Ir(cyclo[CCHCHCHCH])(cod) adsorbed on Ir(211), cod: 1,5-cyclooctadiene
functional: rev-vdW-DF2
remark: some starts fell apart, so it may be short-lived
shortest adsorbate-surface Ir-Ir bond length: 2.59 Å
d(C_ads–Ir_surf), shortest: 2.13 Å
length of the longest Ir-C bond within the adsorbed species: 2.13 Å
longest intra-adsorbate C-C bond length: 1.55 Å